Computed values

Compound & Symmetry & Method & Energy of mixing from BiInO3 and SbInO3 in the Pnma structure [meV/atom] \\
\hline
Bi3SbIn4O12 & No. 6 & HSE12 & 3.092 \\